r2SCAN+rVV10 run on 6.25 cat.% Al-doped tetragonal (P42/nmc) HfO2 with charge-compensating vacancies on 1.56% of the oxygen sites and the dopants filling consecutive cation planes perpendicular to the c axis of the polar phase, Hf30Al2O63 periodic cell, no epitaxial constraint, relaxed lattice (remark: the tetragonal cell is distorted, and is tetragonal only on average) finished: density = 10.123 g/cm³, effective polar phonon frequency = 264 cm-1
PBEsol on HSE06 geometries run on amorphous SiO2 capped with amorphous HfO2, mean line of the regular O atoms inside the amorphous SiO2 in a stack (remark: one small model of the interface) finished: standard deviation over atoms of the initial-state O 1s shift = 0.18 eV
RPBE + transition-state theory with r2SCAN vibrations run on ScSi (Cmcm, #63), Si-rich by 0.2 at.% (remark: the same calculation in r2SCAN missed its lab check on diffusion in compounds; a lower path may exist) finished: Arrhenius activation energy at 300 °C of the net-transport (not tracer) diffusivity of Si (along b) = 2.29 eV, log10 of the net-transport (not tracer) diffusivity of Si in cm²/s at 100 °C (along b) = -36.0, log10 of the net-transport (not tracer) diffusivity of Si in cm²/s at 300 °C (along b) = -25.2, log10 of the net-transport (not tracer) diffusivity of Si in cm²/s at 400 °C (along b) = -22.2
RPA+rSE@PBEsol//r2SCAN+rVV10 run on H2S adsorbed on AlN(0001), with NH2 on three in four of the top Al atoms and NH3 on the rest, coverage 1.00 per nm², intact (remark: not checked against measurements; the slab has an unscreened polarization field) finished: adsorption energy (negative if bound) = -0.21 eV